Crystal, Symmetry, System, Functional, Remark, Defect formation enthalpy ΔHf [eV]
K3TaNb2O9, Amm2, "neutral K vacancy (site 2 of 2), 30-atom cell, from the pure elements", r2SCAN, doubtful: it includes the strain energy of another functional's geometry, 5.01
MgCdTe2, P3m1, "neutral Cd vacancy, 36-atom cell, from the pure elements", PBEsol, doubtful, 2.82